Simulation summary

## rhombohedral VPt2Sb3 (space group R-3)
r2SCAN+rVV10 results
remark: the magnetic order is undecided
largest atomic moment: 2.60 μB
magnetisation: 0.28 T
size of the spin polarisation at Fermi level: 23 %
lead of parallel spins over the best other order: -1 meV per magnetic atom

## hexagonal Cu3ScO3 (space group P63/mcm)
r²SCAN results
net magnetic moment: 0.00 μB/atom